Nb5Mo3 (110) surface in P4/mmm, thickness t = 6.8 Å / SevenNet-0 (machine-learned potential) / surface energy 2.55 J/m2
ordered Mg0.6Zn0.4 (100) surface in Immm, thickness t = 4.4 Å / HSE06 (remark: doubtful: it includes the strain energy of another functional's geometry) / surface energy 0.77 J/m2
Y2SnTe4 in C2/m, (001) surface, 13.5 Å film / HSE12s+SOC (remark: doubtful: it includes the strain energy of another functional's geometry) / surface energy 0.87 J/m2
Sc2As (001) surface in P4/nmm, thickness t = 14.8 Å / r2SCAN / surface energy 1.13 J/m2
YAg2Al in Fm-3m, (110) surface, 4.8 Å film / HSE06 (remark: doubtful: it includes the strain energy of another functional's geometry) / surface energy 1.05 J/m2
Ni3Al in Pmmn, (100) surface, 8.1 Å film / HSE06 (remark: doubtful: it includes the strain energy of another functional's geometry) / surface energy 2.00 J/m2
SrMgSi in Pnma, (100) surface, 15.5 Å film / r2SCAN / surface energy 1.19 J/m2
ScCuGa2 (001) surface in Cmcm, thickness t = 9.5 Å / r2SCAN+SOC (remark: doubtful: it includes the strain energy of another functional's geometry) / surface energy 1.67 J/m2
Be2Zn3SSe4 in I-4m2, (100) surface, 5.7 Å film / PBEsol / surface energy 0.50 J/m2
Hf2RuAl3 in P63/mmc, (10-10) surface, 13.6 Å film / PBEsol / surface energy 1.85 J/m2
Y2ScAg (110) surface in P4/mmm, thickness t = 7.4 Å / r2SCAN / surface energy 0.99 J/m2
CrCuAl (001) surface in P4/nmm, thickness t = 8.4 Å / PBEsol / surface energy 1.99 J/m2
Ti2MoNi (110) surface in P4/mmm, thickness t = 6.6 Å / PBEsol / surface energy 2.39 J/m2
HfTi2AlN (110) surface in Cmcm, thickness t = 11.9 Å / SG4 (remark: doubtful: it includes the strain energy of another functional's geometry) / surface energy 2.58 J/m2
D019 Co3Pt (0001) surface in P63/mmc, thickness t = 4.1 Å / EAM (force field) / surface energy 2.36 J/m2
Sc4Ru2ZnGa (11-20) surface in R-3m, thickness t = 6.9 Å / HSE06 (remark: doubtful: it includes the strain energy of another functional's geometry) / surface energy 1.60 J/m2
WTi3Mo2C6 (100) surface in C2/m, thickness t = 13.7 Å / r2SCAN / surface energy 3.14 J/m2
Cs2LiCrBr6 (10-10) surface in P-3m1, thickness t = 12.9 Å / PBEsol / surface energy 0.10 J/m2
ZrNbGa (100) surface in P4/nmm, thickness t = 3.8 Å / r2SCAN+D3(BJ)-ATM / surface energy 2.32 J/m2
Ti3Sn (100) surface in I4/mmm, thickness t = 4.0 Å / PBEsol / surface energy 1.76 J/m2
ordered Zr0.2Ti0.8Fe (110) surface in P4/mmm, thickness t = 8.4 Å / EAM (force field) / surface energy 1.92 J/m2
LaGa3 (001) surface in C2/m, thickness t = 6.9 Å / r2SCAN+D4 / surface energy 1.21 J/m2
thortveitite-type Ca2As2O7 (110) surface, thickness t = 11.1 Å / HSE06 (remark: doubtful: the cells may differ in a second way, such as a distortion that only some of them made, so their differences needn't come from the stated change) / surface energy 0.51 J/m2
Ba2AuN2 (010) surface in C2/c, thickness t = 4.3 Å / r2SCAN / surface energy 0.56 J/m2
Cs2HgF4 in I4/mmm, (001) surface, 7.1 Å film / HSE06 / surface energy 0.13 J/m2
Sc2Mn2Ga2C in C2/m, (100) surface, 4.3 Å film / PBEsol / surface energy 2.29 J/m2
Nb5Ge in Cmmm, (010) surface, 6.8 Å film / vdW-DF3-opt1 (remark: doubtful: it includes the strain energy of another functional's geometry) / surface energy 2.80 J/m2
Al2B3As3Sb2 (010) surface in Imm2, thickness t = 5.6 Å / PET-MAD-S 1.6 (machine-learned potential) (remark: doubtful: the cells may differ in a second way, such as a distortion that only some of them made, so their differences needn't come from the stated change) / surface energy 0.85 J/m2
Sn in Pa-3, (110) surface, 8.5 Å film / LDA (remark: doubtful: it includes the strain energy of another functional's geometry) / surface energy 0.51 J/m2; vs experimental value: Sn (I41/amd): mean surface energy = 0.673 J/m² (at melting point, in vacuum, zero creep)
BeCu2Br4 (100) surface in I-42m, thickness t = 14.0 Å / r2SCAN / surface energy 0.15 J/m2
Sr2NbO4 in I4/mmm, (100) surface, 6.0 Å film / PBEsol / surface energy 1.07 J/m2
Ag8Ge in I4/mmm, (100) surface, 8.6 Å film / r2SCAN+SOC (remark: doubtful: it includes the strain energy of another functional's geometry) / surface energy 1.01 J/m2